First-principles data

r²SCAN gives the Ta(Nb) defect in BaHfNaNbO6 (F-43m) (1/4 substitution) (remark: doubtful) a ΔE_sub of -0.69 eV.
GGA-PBEsol predicts that the Zr(Sc) defect (14-fold site) in Mg5Sc3 (Cmmm) (1/12 substitution) has a ΔE_sub of 0.34 eV.
HSE predicts that Sb substituting for P (3-fold site) in BaP3 (C2/m) (1 in 24) (remark: doubtful: it includes the strain energy of another functional's geometry) has a ΔE_sub of 0.74 eV.
HSE predicts that the K(Sr) defect in Ca2N4SrW (Pmn2_1) (1/4 substitution) (remark: doubtful: it includes the strain energy of another functional's geometry) has a ΔE_sub of 3.65 eV.
SG4 gives the Ga(Si) defect (next to 6 Ti and 3 Zr) in SiTiZr (P31m) (1/9 substitution) a ΔE_sub of 1.44 eV.
r2SCAN+rVV10 predicts that the Mn(Ag) defect in AgGa2Se4 (P-42m) (1/4 substitution) has a ΔE_sub of -1.90 eV.
MACE-MPA-0 (machine-learned potential) predicts that the Si(Al) defect (next to 4 P) in ordered AlP0.75As0.25 (P-4m2) (1/16 substitution) has a ΔE_sub of 1.32 eV.
r²SCAN predicts that the Br(Se) defect (next to 1 Cd, 2 Pb and 3 Sn) in CdPbSe4Sn2 (P2/m) (1/16 substitution) (remark: doubtful: the cells may differ in a second way, such as a distortion that only some of them made, so their differences needn't come from the stated change) has a ΔE_sub of 0.04 eV.
r²SCAN predicts that the Li(Cu) defect in CuGa2LaZn (I-4m2) (1/5 substitution) has a ΔE_sub of -0.08 eV.
GGA-PBEsol predicts that the Sc(Hf) defect in AlGa2Hf2 (P4/mbm) (1/16 substitution) has a ΔE_sub of -0.48 eV.
PET-OMat-S (machine-learned potential) gives the Nb(Hf) defect in CuHf4Si (P4/mcc) (1/16 substitution) a ΔE_sub of 0.18 eV.
r²SCAN gives the Cd(Ga) defect (next to 6 Ga, 1 Pd and 7 Ru) in Ga6PdRu5 (C2/m) (1/12 substitution) a ΔE_sub of 1.74 eV.
r²SCAN predicts that the La(Sr) defect in O3SrTi (R-3c) (1/8 substitution) (remark: doubtful) has a ΔE_sub of -1.11 eV.
GGA-PBEsol gives the Cr(Ni) defect in wolframite-type MoNiO4 (P2/c) (1/4 substitution) (remark: not the ground state) a ΔE_sub of -2.70 eV.
GGA-PBEsol predicts that the F(C) defect in CV2 (P-3m1) (1/9 substitution) has a ΔE_sub of -0.14 eV.
MACE-MPA-0 (machine-learned potential) predicts that the Zr(Ti) defect in Al5CuTi (R3m) (1/4 substitution) has a ΔE_sub of 0.17 eV.